| Compound | Space group | Case | Functional | Remark | Result | experiment |
|---|---|---|---|---|---|---|
| CuFeF₅ | P1̄ | - | HSE06 | - | computed least direct gap 4.55 eV | - |
| CsBa₂GaTe₄ | I4̄2m | - | r2SCAN | - | magnetic moment 0.00 μB per atom | - |
| ZrVN | P4/nmm | - | PBE | - | density 6.72 g/cm³; energy above competing phases -44 meV/atom; cohesive energy 6.82 eV/atom; states at Fermi level 0.42 per eV per atom | - |
| CsMgSb | P6₃/mmc | - | r2SCAN+rVV10 | - | density 3.83 g/cm³; energy above competing phases 135 meV/atom; cohesive energy 2.42 eV/atom | - |
| PbAu₂S₂ | P4₁2₁2 | - | r2SCAN | - | formation energy -0.33 eV per atom | - |
| AgAu₂SI | P2₁ | - | r2SCAN+rVV10 | - | magnetic moment 0.00 μB per atom | - |
| Sr₂LuNbO₆ | I4mm | - | r2SCAN | - | volume 14.2 Å³ per atom | - |
| K₂MnP₂O₇ | P1 | - | r2SCAN+U | - | volume 15.7 Å³ per atom | - |
| SrEuSe₂ | P3̄m1 | - | r2SCAN+U, with Eu²⁺ and U = 5 eV | - | band gap with the 4f electrons by r2SCAN+U 1.84 eV | - |
| ErMo₂Al₃Si | Fmm2 | - | r2SCAN | 4f moments left out | magnetic moment 0.00 μB per atom | - |
| BaVHO2 | Cmcm | - | r2SCAN+U+rVV10 | - | magnetic moment 0.00 μB per atom | - |
| dichlorine tetroxide | P2₁/m | - | r2SCAN+D4 | - | computed band gap 3.01 eV | - |
| CdCl2-type CoCl2 | R-3m | - | r2SCAN+rVV10 | - | computed excess of a free layer's least direct gap over its band gap 0.08 eV; depth of a free layer's highest filled level below the vacuum's 6.87 eV; step in the vacuum level across a free layer 0.00 eV; computed excess of a free layer's band gap over the crystal's 0.00 eV; net moment of a free layer 27.9 μB per nm² | - |
| ThFeCo₂Ni₂ | Cmmm | - | r2SCAN | - | largest atomic moment 2.83 μB; magnetisation 0.00 T; size of the spin polarisation at Fermi level 0.0 %; lead of parallel spins over the best other order -7.9 meV per magnetic atom | - |
| CsAg | Pm3̄m | - | r2SCAN | - | density 4.58 g/cm³; energy above competing phases 106 meV/atom; cohesive energy 1.67 eV/atom; states at Fermi level 0.025 per eV per atom | - |
| BaMnO₂ | P2₁/m | - | r2SCAN+U | - | computed least direct gap 1.78 eV | - |
| K2LiNbF6 | I4/mmm | - | r2SCAN | - | formation energy -3.08 eV per atom | - |
| ScSbTe | P4/nmm | - | r2SCAN | - | magnetic moment 0.00 μB per atom | - |
| Li2SrMg(PO4)2 | P-3 | gap: HSE06, wavelength: 589, thickness: 500 | r2SCAN | - | computed Kane energy of the transition across the least direct gap 0.46 eV | - |
| RbLu(CO₃)₂ | P2₁/m | - | PBE0 | - | computed band gap 6.76 eV | - |
| Ca2CuO2Cl2 | I4/mmm | - | r2SCAN | - | formation energy -2.34 eV per atom | - |
| Y4RhCd | F-43m | - | r2SCAN | - | computed band gap 0.00 eV | - |
| lead dioxide | R3̄m | - | r2SCAN+rVV10 | - | formation energy -0.93 eV per atom | PbO2 (plattnerite, P42/mnm): formation enthalpy -277.4 kJ/mol (298.15 K) |
| LuAuTe₂ | P3m1 | - | HSE06 | - | computed least direct gap 1.40 eV | - |